Simulation summary

A 2D sheet of manganous bromide (MnBr$_{2}$) was studied in PBE+U, where its largest single-site spin moment (m$_{max}$) equals 4.579 Bohr magnetons.